Simulation summary

We ran r²SCAN+rVV10 on the reaction O-SiH2(NHtBu)* + H2O → O-SiH2(OH)* + tBuNH2 (co-reactant's ligand exchange; following O-H* + SiH2(NHtBu)2 → O-SiH2(NHtBu)* + tBuNH2; the grafted Si is bonded to one O of the surface) on amorphous SiO2 with an areal OH density of 4.1 groups/nm² (periodic surface cell, 1.45 nm²) (remark: this method missed its lab check on barriers; a higher saddle may lie on the way; one patch of a glass that a learned potential made) and found that its activation barrier relative to the adsorbed state is 0.25 eV, its TS energy vs. separated reactants is -0.25 eV and its overall energy barrier including desorption (largest rise from any state to a later one) is 0.27 eV.

We ran HSE06-D3(BJ)//r²SCAN+rVV10 on the reaction [C2H3O2]* + Mo(C6H6)2 → [C2H3O2]Mo(C6H6)* + C6H6 at a full inhibitor layer of acetic acid (bound by AcOH + OH* → C2H3O2* + H2O; 5.4 per nm²), less one molecule per cell, on amorphous Al2O3 with 7.2 OH per nm² (1.11 nm² cell) (remark: not checked against measurements; a lower path may exist; from a constrained structure, not a true saddle; one patch of a glass that a learned potential made; the constraint may raise the top; the reference layer relaxed to a lower form; the slab has a lower form; the true top may be higher) and found that its activation energy from the adsorbed state is 2.62 eV.

When the reaction Si2H6(g) → SiH3* + SiH3* (dissociative adsorption) at the two atoms of one dimer (bare Ge and bare Ge) on otherwise H-saturated Si(001)(2×1) (periodic surface cell, 2.36 nm²) is calculated with RPBE//r²SCAN+rVV10 (remark: r2SCAN+rVV10 missed its lab check on barriers), the activation barrier relative to the adsorbed state is 0.94 eV, the TS energy vs. separated reactants is 1.11 eV, the reverse activation energy is 2.44 eV and the overall energy barrier (largest rise from any state to a later one) is 1.11 eV.

We ran RPBE//r²SCAN+rVV10 on the reaction OH* + aniline → NHPh* + H2O on TiN(111), with a full layer of O in the places of the next N, and H on one O in three (0.93 nm² cell) (remark: r2SCAN+rVV10 missed its lab check on barriers) and found that its activation energy from the adsorbed state is 3.52 eV and its apparent activation energy relative to the separated reactants is 3.49 eV.

We ran ωB97M-V//r²SCAN+rVV10 on the reaction N-H* + Hf(NMe2)4 → N-Hf(NMe2)3* + HNMe2 (first ligand exchange) on AlN(10-10) passivated with NH2 on Al and H on N, one on each top-layer atom (periodic surface cell, 0.93 nm²) (remark: r2SCAN+rVV10 missed its lab check on barriers; a higher saddle may lie on the way; crowded by its periodic images) and found that its activation barrier relative to the adsorbed state is 0.69 eV, its TS energy vs. separated reactants is -0.48 eV, its reverse reaction barrier relative to the adsorbed product state is 0.98 eV and its overall energy barrier including desorption (largest rise from any state to a later one) is 0.69 eV.

When the reaction Si-H* + PH2(tBu) → Si-PH2* + isobutane (PH2(tBu) = (tert-butyl)phosphine) on H-terminated Si(110) (one H per top-layer Si atom) (simulation cell cross-section 1.25 nm²) is calculated with HSE06-D3(BJ)//r²SCAN+rVV10 (remark: r2SCAN+rVV10 missed its lab check on barriers; from a constrained structure, not a true saddle), the activation energy from the adsorbed state is 3.68 eV and the apparent activation energy relative to the separated reactants is 3.29 eV.

When the reaction Ru(tmm)(CO)3 → C7H5O3Ru* + H* (by C-H scission; Ru(tmm)(CO)3 = tricarbonyl(trimethylenemethane)ruthenium) on native copper oxide modeled as Cu2O(100) with 5.6 bridging OH nm⁻² (simulation cell cross-section 1.43 nm²) is calculated with optB88-vdW//r²SCAN+rVV10 (remark: r2SCAN+rVV10 missed its lab check on barriers; a lower path may exist), the activation energy from the adsorbed state is 1.59 eV and the apparent activation energy relative to the separated reactants is 0.85 eV.

We ran rev-vdW-DF2//r²SCAN+rVV10 on the reaction N-H* + AlMe2(OiPr) → N-AlMe2* + iPrOH (AlMe2(OiPr) = isopropoxodimethylaluminium) on non-crystalline Si3N4 with 4.3 surface NH2 and 4.3 surface NH per square nanometer (simulation cell cross-section 1.16 nm²) (remark: r2SCAN+rVV10 missed its lab check on barriers; a lower path may exist; its edge-sharing tetrahedra may be unusually reactive; one patch of a glass that a learned potential made; the slab has a lower form) and found that its activation energy from the adsorbed state is 0.62 eV and its apparent activation energy relative to the separated reactants is -1.14 eV.

We ran r²SCAN on r²SCAN+rVV10 geometries on the reaction Si-C + NH3 → Si-NH2 + H-C of one molecule with one Si-C bond in SiOCN glass (H atomic fraction 11%, model stoichiometry Si40O40N18C10H14) (at the bond with the lowest-energy activated complex found) (remark: barely checked against measurements; the glass is a bond-switching model; probably about 0.2 eV too low, to judge by coupled cluster on molecules; includes the molecule's move from another atom, where it may react more easily) and found that its activation energy Ea from the lowest-energy pre-reaction state at the bond is 0.58 eV.

We ran ωB97M-V//r²SCAN+rVV10 on the reaction SiH4 → SiH3* + H* on a-HfO2 slab with 6.7 surface OH per nm² (simulation cell cross-section 1.19 nm²) (remark: r2SCAN+rVV10 missed its lab check on barriers; a higher saddle may lie on the way; one patch of a glass that a learned potential made; other bonds change too; the saddle covers only part of the step) and found that its activation energy from the adsorbed state is 1.06 eV and its apparent activation energy relative to the separated reactants is 0.61 eV.

When the reaction Al-N + H2O → Al-OH + H-N of one molecule with one Al-N bond in Al3O3N (amorphous) (Al–N 1.82 Å, one bond taken as typical, target Al linked to 2 O and 2 N, outgoing N linked to 4 Al at 106°/115°/127° to the bond) is calculated with rev-vdW-DF2 on r²SCAN+rVV10 geometries (remark: barely checked against measurements; a learned potential made the glass; other bonds change too; probably about 0.2 eV too low, to judge by coupled cluster on molecules; the search is unsure in glasses with a metal; includes the molecule's move from another atom, where it may react more easily; the attacked bond doesn't fully break), the activation energy Ea from the lowest-energy pre-reaction state at the bond is 1.46 eV.

We ran optB88-vdW//r²SCAN+rVV10 on the reaction SiMe3(NMe2) → SiMe3* + NMe2* (SiMe3(NMe2) = (dimethylamino)trimethylsilane) on Ru(0001) slab carrying a complete H adlayer in the fcc hollows (simulation cell cross-section 1.01 nm²) (remark: r2SCAN+rVV10 missed its lab check on barriers) and found that its activation energy from the adsorbed state is 2.31 eV and its apparent activation energy relative to the separated reactants is 1.54 eV.

We ran PBE0-D3(BJ) on r²SCAN+rVV10 geometries on the reaction Si-O + H2O → Si-OH + H-O of one molecule with one Si-O bond in Al2SiO5 (amorphous) (at the bond with the lowest-energy activated complex found) (remark: barely checked against measurements; a learned potential made the glass; probably about 0.2 eV too low, to judge by coupled cluster on molecules; the search is unsure in glasses with a metal; the attacked bond doesn't fully break; includes the molecule's move from another atom, where it may react more easily) and found that its activation energy Ea from the lowest-energy pre-reaction state at the bond is 0.34 eV.

When the ligand transfer F* + HCOOH → HCOO* + HF, which hands HCOO to a top Al atom (originally bonded to 5 F) on alpha-AlF3 (01-12), 5-fold coordinated site (1.92 nm^2 surface supercell) is calculated with rev-vdW-DF2//r²SCAN+rVV10 (remark: r2SCAN+rVV10 missed its lab check on barriers; a lower path may exist), the activation barrier relative to the adsorbed state is 1.66 eV, the ETS relative to the separated reactants is -0.23 eV and the activation energy of the reverse reaction, measured from the adsorbed products is 1.57 eV.

When the reaction BuCCH → C6H9* + H* (by C-H scission; BuCCH = 1-hexyne) on Cu (111), bare (simulation cell cross-section 0.88 nm²) is calculated with optB88-vdW//r²SCAN+rVV10 (remark: r2SCAN+rVV10 missed its lab check on barriers), the activation energy from the adsorbed state is 1.60 eV and the apparent activation energy relative to the separated reactants is 0.11 eV.

When the reaction P(SiH3)3(g) → P(SiH3)2* + SiH3* (dissociative adsorption) at two bonded surface atoms (bare Ge and bare Ge) on H-covered Ge(110) surface, apart from the reacting sites (periodic surface cell, 1.36 nm²) is calculated with HSE06-D3(BJ)//r²SCAN+rVV10 (remark: r2SCAN+rVV10 missed its lab check on barriers), the activation barrier relative to the adsorbed state is 0.36 eV, the TS energy vs. separated reactants is -0.93 eV, the reverse activation energy is 1.00 eV and the overall energy barrier (largest rise from any state to a later one) is 0.36 eV.